DFT (PBE) run on TaAsP (space group P2/m), (001) surface, 20.0 Å film finished: γ_surf = 2.15 J/m^2
r2SCAN meta-GGA run on zinc-blende indium phosphide, In-site Ge, substitution level 1/27 (remark: doubtful) finished: substitution energy E_sub = 1.49 eV
DFT (PBE) run on MoZrN2 (space group P-6m2) finished: elastic tensor component C13 = 209.0 GPa, elastic tensor component C33 = 404.8 GPa, elastic tensor component C44 = 131.9 GPa
PBE+D3(BJ) run on WMoP2Cl2 (space group P3m1), Se substituting for Cl (next to 3 Mo), 1 in 8 finished: substitution energy E_sub = 0.48 eV
revPBE run on Ni2Ag3 (space group C2/m) finished: largest single-site spin moment (m_max) = 0.243 μ_B
DFT-LDA run on Si2GeO6 (space group C2) finished: max. Γ phonon freq. (computed cell) = 1084 cm-1, mixing energy relative to SiO2 and GeO2 in the P3221 structure = 3.893 meV/atom
EAM (force field) run on fcc nickel(111) surface, 13.8 Å thick film finished: γ_surf = 1.44 J/m^2 [measured: Ni (Fm-3m): mean surface energy = 1.94 J/m² (at melting point, in vacuum, zero creep)]
r2SCAN meta-GGA run on TaZrHfSe6, neutral Se monovacancy (next to 2 Ta and 1 Zr) in a sheet, supercell size: 27 atoms finished: density of states N(E) averaged over approximately EF ± 0.4 eV = 0.331 states/eV per atom
DFT (PBE) run on PbAg (space group Pm-3m) finished: density of states N(E) averaged over approximately EF ± 0.4 eV = 0.387 states/eV per atom
DFT (PBEsol) run on SiC2 (silicon dicarbide) (space group P-3m1), (11-20)-oriented surface, 8.7 Å thick film finished: workfunction = 4.90 eV
WC run on alpha-molybdenum disilicide(001) surface, 15.7 Å thick film (remark: doubtful: it includes the strain energy of another functional's geometry) finished: γ_surf = 2.52 J/m^2
PBEsol+D3(BJ) run on BiSbSeTe2 (space group C2/m), ultrathin sheet, 2-layer finished: electron affinity (EA) = 4.48 eV
LAK run on NiPd2PtGe4 (space group Pm) (remark: doubtful: it includes the strain energy of another functional's geometry) finished: enthalpy of formation = -0.27 eV/atom
r2SCAN meta-GGA run on CdPbSSe(11-20) surface (space group P3m1), 4.1 Å thick film finished: average nearest-neighbor distance ⟨dNN⟩ = 2.700 Å, film thickness measured between the outermost atomic centers = 2.818 Å, shortest interatomic distance = 2.624 Å
DFT (PBE) run on NaCl-type lanthanum arsenide(001) surface, 9.3 Å thick film finished: average nearest-neighbor distance ⟨dNN⟩ = 3.040 Å, film thickness measured between the outermost atomic centers = 6.151 Å, shortest interatomic distance = 3.006 Å
PBE0@PBE run on alpha-Ga4GeO8 (space group C2/m) finished: calculated maximum gap around the Fermi energy = 4.838 eV, calculated energy gap between occupied and unoccupied states = 4.838 eV